Calculated properties

underdense amorphous InGaZnO4 of density 4.75 g/cm³, O atom (bonded to 2 In and 2 Zn; 3.30 Å from the defect) at an O vacancy (charge +2; the missing O was bonded to 3 In and 1 Ga; nearest metals In at 2.0 Å, Ga at 2.2 Å, In at 2.4 Å, In at 2.8 Å and Zn at 3.5 Å) by r2SCAN (remark: such values missed their lab check; a learned potential made the glass; the sign means little, as η is near 1) → electric quadrupole coupling constant C_Q of the O-17 nucleus -2.40 MHz, asymmetry parameter of the nuclear quadrupole interaction 0.97